At the PBEsol (partly with r2SCAN force constants) + T-matrix and Boltzmann transport level, a Nb-for-In substitution in zinc-blende InP (F-43m) (charge +2, no free-carrier scattering) (remark: the same calculation in r2SCAN missed its lab check on dopants that give free carriers; the defect's scattering is probably a little low; from a small supercell, whose images affect the defect strongly) shows a threshold defect concentration (lowering the lattice thermal conductivity at 300 K by 10%) of 3.4e+18 cm⁻³ and a threshold defect concentration (lowering the lattice thermal conductivity at 300 K by 50%) of 4.8e+19 cm⁻³.

At the transition-state theory on CCSD(T)//PBE0-D3(BJ) level, the gas-phase reaction TiCp(OMe)3 + H2 → TiH(OMe)3 + CpH (remark: not checked against measurements) shows a log10 of the rate per molecule in s⁻¹ under 100 Pa of the co-reactant (200 °C) of -18.6, a log10 of the rate per molecule in s⁻¹ under 100 Pa of the co-reactant (300 °C) of -14.7 and a log10 of the rate per molecule in s⁻¹ under 100 Pa of the co-reactant (400 °C) of -11.9.

According to transition-state theory on RPBE//r2SCAN+rVV10, the reaction N-WCl4* + NH3 → N-WCl3(NH2)* + HCl (co-reactant's ligand exchange; following N-H* + WCl5 → N-WCl4* + HCl; the grafted W is bonded to one N of the surface; one surface proton has also moved) on β-Si3N4(0001) with 6.0 NH2 and 6.0 NH per nm² (1.50 nm² cell) (remark: r2SCAN+rVV10 missed its lab check on barriers; the products lie above the transition state) has a log10 of the rate of crossing the barrier in s⁻¹ (from the gas at 1 Torr, per free site, 100 °C) of -7.1, a log10 of the rate of crossing the barrier in s⁻¹ (from the gas at 1 Torr, per free site, 200 °C) of -5.2, a log10 of the rate of crossing the barrier in s⁻¹ (from the gas at 1 Torr, per free site, 300 °C) of -4.0, a log10 of the rate of crossing the barrier in s⁻¹ (from the gas at 1 Torr, per free site, 400 °C) of -3.2, a log10 of the rate constant of crossing the barrier in s⁻¹ (from the adsorbed state, 100 °C) of -0.9 and a log10 of the rate constant of crossing the barrier in s⁻¹ (from the adsorbed state, 200 °C) of 1.8.

At the optB88-vdW//rev-vdW-DF2 level, an atomic F adlayer on Si-terminated C49-TiSi2(021) (a < c < b) (1.36 nm² cell) (remark: not checked against measurements) shows a mean formation energy per adsorbate (0.7 per nm², against F2(g)) of -4.08 eV, a mean formation energy per adsorbate (2.2 per nm², against F2(g)) of -4.05 eV and a mean formation energy per adsorbate (3.7 per nm², against F2(g)) of -4.04 eV.

At the r2SCAN level, the hcp Ru(0001) / 4 atomic planes of bcc Ta(110) / fcc Rh(111) junction (listed from the bottom up, matched at 11:9:11 surface cells, strained by up to 0.3%, each crystal's close-packed rows turned from the last one's by 5° then 5°) (remark: this method missed its lab check; an idealized interface; it has moments that may be an artifact) shows a work of adhesion (between the lower Ru and the Ta) of 5.36 J/m² and a work of adhesion (between the Ta and the upper Rh) of 5.61 J/m².

According to r2SCAN on HSE06 geometries, substitutional Ga complexed with Fe at an interstitial site in diamond cubic Si (Fd-3m) (charge +1, spin 2, about Cs symmetry, nucleus: Si with 4 Si at 2.36 to 2.40 Å and 1 Fe at 2.89 Å, 2.89 Å from the atom with the most spin, mean of 2 alike) (remark: the isotropic part lacks core polarization) has an isotropic ²⁹Si hyperfine coupling a of -5.55 MHz and an axial ²⁹Si hyperfine coupling b (A∥ = a + 2b) of -0.47 MHz.

According to r2SCAN+rVV10, zinc blende AlN with Er on 8.33% of the cation sites (stress-free, one quasi-random Al44Er4N48 cell) (remark: not checked against measurements) has a lattice constant a of 4.434 Å.

According to detailed balance with unit sticking on optB88-vdW//rev-vdW-DF2, O2 on Ir(211) (remark: the same calculation in rev-vdW-DF2 missed its lab check on binding energies) has a log10 of the desorption rate constant in s⁻¹ (200 °C) of -10.4, a log10 of the desorption rate constant in s⁻¹ (300 °C) of -5.7 and a log10 of the desorption rate constant in s⁻¹ (400 °C) of -2.5.

At the scalar-relativistic r2SCAN level, an isolated pair of neutral O and P atoms (lowest electronic state found, classical scattering by the repulsive part of the potential, O striking P at rest, by laboratory energy) (remark: not checked against measurements) shows a nuclear stopping cross section (at 152 eV) of 137 eV Å², a nuclear stopping cross section (at 455 eV) of 230 eV Å², a nuclear stopping cross section (at 1517 eV) of 315 eV Å² and a nuclear stopping cross section (at 4550 eV) of 375 eV Å².

At the RPBE level, a single Co adatom on Co(0001) at an I coverage of 0.25 ML (remark: the same calculation in r2SCAN+rVV10 missed its lab check on metal adatoms; the added element's arrangement is assumed) shows an adsorption energy from the free atom (negative if bound) of -3.304 eV.

According to r2SCAN, cubic Li3Tl (Fm-3m) (r2SCAN structure) has a mean Fermi velocity of 9.56 ×10⁵ m/s.

At the HSE06 (partly with r2SCAN force constants) + T-matrix and Boltzmann transport level, Si on N's site in BN (F-43m) (charge +2, 3 unpaired electrons, no free-carrier scattering, 1e20 defects/cm³) (remark: the same calculation in r2SCAN missed its lab check on dopants that give free carriers; leaves out scattering by the defect's spin or reorientation; from a small supercell, whose images affect the defect strongly) shows a lattice thermal conductivity at 300 K (with only the defect's mass change) of 648 W/(m K).

According to LAK on r2SCAN geometries, an O atom (bonded to 1 In, 1 Ga and 2 Zn at 1.90 to 2.23 Å) in a-InGaZnO4 (low density, 4.75 g/cc) (defect-free, quenched sample 2) (remark: such values missed their lab check; a learned potential made the glass) has a quadrupole coupling C_Q of ¹⁷O of 1.79 MHz.

At the rev-vdW-DF2 level, the surface step CH3C(CH2)NC(CH3)NC(CH2)CH2* + O* → CH3C(CH)NC(CH3)NC(CH2)CH2* + OH* on the (111) face of copper (remark: not checked against measurements) shows a reaction energy (each species adsorbed separately) of -0.17 eV.

At the r2SCAN-D4//ωB97X-D3(BJ) level, the appearance of Cl⁺ from gaseous C2H5Cl under electron impact (co-products: C2H5 + 2 e⁻) (parent molecule: chloroethane) shows a thermochemical threshold energy at 0 K of 16.44 eV.

At the harmonic transition-state theory on rev-vdW-DF2 level, the reaction Rh(EtCp)(CO)* → Rh(EtCp)* + CO* on Rh(111) (remark: this method missed its lab check on barriers) shows a log10 of the forward rate constant in s⁻¹ (200 °C) of 11.5, a log10 of the forward rate constant in s⁻¹ (300 °C) of 11.7, a log10 of the forward rate constant in s⁻¹ (400 °C) of 11.9 and a log10 of the backward rate constant in s⁻¹ (300 °C, per site at unit coverages) of 10.9.